{"compound": "monoclinic hafnia", "system": "W_Hf-Ca_Hf, charge +1, spin 1/2, about C1 symmetry, nucleus: Hf with 7 O at 2.04 to 2.23 Å, 2.22 Å from the atom with the most spin", "method": "PBEsol on HSE06 geometries", "remark": "this charge is never the stable one", "net spin on the atom (in its Voronoi cell) [electrons]": -0.010}